Calculated properties

Calculations on hexagonal Ni3Pt (space group P63/mmc) with r2SCAN meta-GGA yield an average Bader volume per Ni atom of 10.3 Å3 and an average Bader volume per Pt atom of 16.9 Å3.